{"formula": "(11-20)-oriented CsHSe surface", "sg": "R3m", "case": "8.4 Å film", "xc": "PBEsol", "distance between the film's outermost nuclei [Å]": 6.640, "shortest distance between two atoms [Å]": 1.482}
{"formula": "ScAu", "sg": "Pm-3m", "case": "(110) surface, 19.0 Å film", "xc": "r²SCAN", "distance between the film's outermost nuclei [Å]": 16.90}
{"formula": "HNiOCl", "sg": "R3m", "case": "(010) surface, 8.1 Å film", "xc": "PBEsol", "distance between the film's outermost nuclei [Å]": 7.157, "shortest distance between two atoms [Å]": 0.980}
{"formula": "(001)-oriented SrH4N2 surface", "sg": "I4_1/amd", "case": "10.9 Å film", "xc": "HSE06", "distance between the film's outermost nuclei [Å]": 9.364, "shortest distance between two atoms [Å]": 1.020}
{"formula": "SrBeAsH", "sg": "P3m1", "case": "(11-20) surface, 5.9 Å film", "xc": "HSE06", "distance between the film's outermost nuclei [Å]": 5.666, "shortest distance between two atoms [Å]": 1.418}
{"formula": "(001)-oriented europium(II) hydride surface", "sg": "Pnma", "case": "6.9 Å film", "xc": "PBEsol", "distance between the film's outermost nuclei [Å]": 5.455, "shortest distance between two atoms [Å]": 2.269}
{"formula": "(11-20)-oriented barium nitride hydride surface", "sg": "P-3m1", "case": "7.7 Å film", "xc": "HSE06", "distance between the film's outermost nuclei [Å]": 6.143, "shortest distance between two atoms [Å]": 2.474}
{"formula": "(100)-oriented TlHF2 surface", "sg": "I4/mcm", "case": "5.9 Å film", "xc": "HSE06", "distance between the film's outermost nuclei [Å]": 4.320, "shortest distance between two atoms [Å]": 1.009}